First-principles data

## Ge8Bi2AsP3 (Pm)
HSEsol+SOC results
calculated band gap: 0.0 eV

## C5H4N2O2 (P21/m), external pressure of 3 GPa
r2SCAN+D3(BJ) results
calculated band gap: 3.0 eV

## Al6MoO12 (R-3)
hybrid DFT (HSE06) results
calculated band gap: 3.7 eV

## YGe (P63/mmc), initially NiAs-type
hybrid DFT (HSE06) results
calculated band gap: 0.0 eV
measured: YGe (Cmcm): band gap 0 eV (metallic, no gap)